DFT results

CaPt(CN)2 (space group C2/m) (gap: HSE06, wavelength: 589, thickness: 500) was studied in r2SCAN with independent particles and HSE06's gap, at long wavelengths, where its index of refraction n(λ → ∞) at the independent-particle level equals 2.44 and its static birefringence Δn (IPA) equals 0.609. RbBe2PS (space group I4mm) (gap: G0W0, wavelength: 589, thickness: 500) was studied in r2SCAN with independent particles and G0W0's gap, at long wavelengths, where its index of refraction n(λ → ∞) at the independent-particle level equals 2.21 and its static birefringence Δn (IPA) equals 0.083. Within r2SCAN+rVV10 with independent particles and HSE06's gap, at long wavelengths, scandium sesquichloride (Sc2Cl3) (space group C2/m) (gap: HSE06, wavelength: 589, thickness: 500) is found to have an index of refraction n(λ → ∞) at the independent-particle level of 2.86 and a static birefringence Δn (IPA) of 0.416. Within r2SCAN with independent particles and HSE06's gap, at long wavelengths, LaPO4 (space group I41/amd) (gap: HSE06, wavelength: 257, thickness: 500) is found to have an index of refraction n(λ → ∞) at the independent-particle level of 1.72 and a static birefringence Δn (IPA) of 0.074. In the lab, LaPO4 (monazite, P21/c) shows a refractive index of 1.787 (at 589 nm, middle principal value). Within r2SCAN+rVV10 with independent particles and HSE06's gap, at long wavelengths, AgPb2BS4 (space group I-42m) (gap: HSE06, wavelength: 589, thickness: 500) is found to have an index of refraction n(λ → ∞) at the independent-particle level of 3.50 and a static birefringence Δn (IPA) of 0.214. Within r2SCAN with independent particles and HSE06's gap, at long wavelengths, Hg2CdO2 (space group C2/m) (gap: HSE06, wavelength: 589, thickness: 500) is found to have an index of refraction n(λ → ∞) at the independent-particle level of 2.69 and a static birefringence Δn (IPA) of 0.603. Within r2SCAN with independent particles and HSE06's gap, at long wavelengths, Cs2ScAlS4 (space group C2/c) (gap: HSE06, wavelength: 589, thickness: 500) is found to have an index of refraction n(λ → ∞) at the independent-particle level of 1.97 and a static birefringence Δn (IPA) of 0.018. ordered Cs0.5Na0.5AgTe (space group P-6m2) (gap: HSE06, wavelength: 589, thickness: 500) was studied in r2SCAN+rVV10 with independent particles and HSE06's gap, at long wavelengths, where its index of refraction n(λ → ∞) at the independent-particle level equals 2.63 and its static birefringence Δn (IPA) equals 0.518. tetragonal BiOI (space group P4/nmm) (gap: HSE06, wavelength: 589, thickness: 500) was studied in r2SCAN+rVV10 with independent particles and HSE06's gap, at long wavelengths, where its index of refraction n(λ → ∞) at the independent-particle level equals 2.64 and its static birefringence Δn (IPA) equals 0.227. Li3FeNbO5 (space group Cm) (gap: HSE06, wavelength: 589, thickness: 500) was studied in r2SCAN+U with independent particles and HSE06's gap, at long wavelengths, where its index of refraction n(λ → ∞) at the independent-particle level equals 2.11 and its static birefringence Δn (IPA) equals 0.107. Within r2SCAN with independent particles and G0W0's gap, at long wavelengths, KZn2PS (space group I4mm) (gap: G0W0, wavelength: 589, thickness: 500) is found to have an index of refraction n(λ → ∞) at the independent-particle level of 2.36 and a static birefringence Δn (IPA) of 0.133. Within r2SCAN with independent particles and HSE06's gap, at long wavelengths, K2Tl4(CO3)3 (space group Cm) (gap: HSE06, wavelength: 589, thickness: 500) is found to have an index of refraction n(λ → ∞) at the independent-particle level of 1.85 and a static birefringence Δn (IPA) of 0.175. Within r2SCAN with independent particles and HSE06's gap, at long wavelengths, Li3BiF6 (space group P-1) (gap: HSE06, wavelength: 589, thickness: 500) is found to have an index of refraction n(λ → ∞) at the independent-particle level of 1.63 and a static birefringence Δn (IPA) of 0.025. K3PrS3 (space group R3c) (gap: HSE06, wavelength: 589, thickness: 500) was studied in PBE with independent particles and HSE06's gap, at long wavelengths, where its index of refraction n(λ → ∞) at the independent-particle level equals 2.10 and its static birefringence Δn (IPA) equals 0.124. Rb4CO2(C2O4)2 (space group P2/m) (gap: HSE06, wavelength: 589, thickness: 500) was studied in r2SCAN with independent particles and HSE06's gap, at long wavelengths, where its index of refraction n(λ → ∞) at the independent-particle level equals 1.55 and its static birefringence Δn (IPA) equals 0.249. Within r2SCAN with independent particles and G0W0's gap, at long wavelengths, hexagonal perovskite Ba5Ta4O15 (gap: G0W0, wavelength: 589, thickness: 500) is found to have an index of refraction n(λ → ∞) at the independent-particle level of 2.02 and a static birefringence Δn (IPA) of 0.075. CuNbO3 (space group C2/m) (gap: HSE06, wavelength: 589, thickness: 500) was studied in r2SCAN with independent particles and HSE06's gap, at long wavelengths, where its index of refraction n(λ → ∞) at the independent-particle level equals 2.33 and its static birefringence Δn (IPA) equals 0.218. La3Cu3Sb4 (space group I-43d) (gap: HSE06, wavelength: 589, thickness: 500) was studied in r2SCAN with independent particles and HSE06's gap, at long wavelengths, where its index of refraction n(λ → ∞) at the independent-particle level equals 4.53 and its static birefringence Δn (IPA) equals 0.000. Rb2PbMgBr6 (space group C2/m) (gap: HSE06, wavelength: 589, thickness: 500) was studied in r2SCAN with independent particles and HSE06's gap, at long wavelengths, where its index of refraction n(λ → ∞) at the independent-particle level equals 1.90 and its static birefringence Δn (IPA) equals 0.013. KTl2BSe3 (space group P21/m) (gap: HSE06, wavelength: 589, thickness: 500) was studied in r2SCAN with independent particles and HSE06's gap, at long wavelengths, where its index of refraction n(λ → ∞) at the independent-particle level equals 2.59 and its static birefringence Δn (IPA) equals 0.346. dinickel diphosphate (Ni2P2O7) (space group P-31m) (gap: HSE06, wavelength: 589, thickness: 500) was studied in r2SCAN+U with independent particles and HSE06's gap, at long wavelengths, where its index of refraction n(λ → ∞) at the independent-particle level equals 1.67 and its static birefringence Δn (IPA) equals 0.035. K2NiI6 (space group P4/mnc) (gap: HSE06, wavelength: 589, thickness: 500) was studied in r2SCAN+rVV10 with independent particles and HSE06's gap, at long wavelengths, where its index of refraction n(λ → ∞) at the independent-particle level equals 3.50 and its static birefringence Δn (IPA) equals 0.746. lithium zinc nitride (LiZnN) (space group F-43m) (gap: HSE06, wavelength: 589, thickness: 500) was studied in r2SCAN+rVV10 with independent particles and HSE06's gap, at long wavelengths, where its index of refraction n(λ → ∞) at the independent-particle level equals 2.37 and its static birefringence Δn (IPA) equals 0.000. RhVO4 (space group P21) (gap: HSE06, wavelength: 589, thickness: 500) was studied in r2SCAN with independent particles and HSE06's gap, at long wavelengths, where its index of refraction n(λ → ∞) at the independent-particle level equals 3.35 and its static birefringence Δn (IPA) equals 0.551.